Computed values

Crystal & Space group & Functional & Remark & Energy of mixing from LaYO3 and LuYO3 in the P2/m structure [meV/atom] \\
\hline
LaLuY$_2$O$_6$ & Pm & HSE06 & doubtful: it includes the strain energy of another functional's geometry & 5.004 \\